Computed values

At the DFT-PBEsol level, a titanium atom occupying a zirconium lattice site (Ti<sub>Zr</sub>) in monoclinic CaY<sub>2</sub>ZrP<sub>4</sub> in P2/m, No. 10 (1 in 4) shows a ΔE<sub>sub</sub> of 1.20 eV.

According to mBEEF, a selenium atom occupying a phosphorus lattice site (Se<sub>P</sub>) in tetragonal KMoPO<sub>5</sub>Cl in P4/nmm, No. 129 (1 in 4) (remark: doubtful: it includes the strain energy of another functional's geometry) has a ΔE<sub>sub</sub> of 6.07 eV.